* Ti2CTe2 in I4/mmm: rev-vdW-DF2 average DOS within approximately ±0.2 eV of the Fermi level 0.810 states/eV per atom